## Ge(111) with a monolayer of H (one on each outermost Ge atom), etch step (*Ge)GeCl3 + Cl2(g) → *GeCl + GeCl4(g) (Cl2 breaking the last Ge-Ge back bond; once the site has reacted with 2 HCl), 1.25 nm² supercell
RPBE//r2SCAN+rVV10 results
remark: not checked against measurements; may include the relief of strain in an etched pit
reaction energy (from the separated reactants to the separated products): -2.71 eV